DFT results

According to LAK on r2SCAN geometries, an O atom (bonded to 1 In and 3 Zn at 1.92 to 2.07 Å) in reduced-density amorphous InGaZnO₄ (ρ = 5.24 g cm⁻³) (melt-quench model no. 3, without defects) (remark: such values missed their lab check; a learned potential made the glass) has a ¹⁷O NMR quadrupolar coupling parameter C_Q of 1.43 MHz.